a ferroelectric o-phase (Pca21) Hf0.5Zr0.5O2 (111) layer between two grounded Ru (0001) contacts (6 cation planes thick, ordered alloy, hcp Ru strained to fit the film, abrupt single-domain model, polarization counted from cubic fluorite, polarized from bottom to top, with one added H atom just under cation plane 3 from the bottom (by its place in the cubic fluorite), one per 45 Å², neutral cell) was studied in PBEsol on r2SCAN+rVV10 geometries (remark: not checked against measurements), where its formation energy of the added H (relative to H2 at 0 K, uncorrected) equals 0.76 eV.